Calculated properties

| formula | symmetry | system | method | result |
|---|---|---|---|---|
| In2Zn2O5 | R3m | Se(O) (site 5 of 5), 1 in 20 | DFT (r2SCAN) | a-axis lattice constant 3.459 Å; c-axis lattice parameter 34.84 Å; mean distance between the dopant and the closest atom 2.259 Å; volumetric strain based on volume per atom 3.690 % |
| CuZn2Al | Pmmn | (100) surface, 6.4 Å film | DFT (LDA) | workfunction 4.42 eV |
| TaNbGe | Pnma | - | SevenNet-l3i5 (machine-learned potential) | lowest ω_opt(Γ) (< 0 if imaginary) 69.67 1/cm |
| PdIrGe2 | Pmn2_1 | - | DFT (r2SCAN) | a-axis lattice constant 3.637 Å; b-axis length 5.569 Å; c-axis lattice parameter 6.233 Å; ρ 11.68 g/cm^3; average nearest-neighbour interatomic distance 2.463 Å; Ir–neighbour distance averaged over the 10 closest atoms 2.713 Å |